Calculated properties

Task: estimate the DFT (r2SCAN) result for the recoil ejection of Br from the surface of initially clean Ge(100)-p(2×2) (asymmetric dimers) with 4.7 HBr/nm² added (outermost Br atom with 1 Br-Ge bond to the surface, recoil along the outward surface normal, 1.28 nm² cell, 0 K) (remark: Bader's method divides the host's own bonds unreliably).
Answer: mean Bader charge of the Ge bonded to it (before the kick) 0.65 e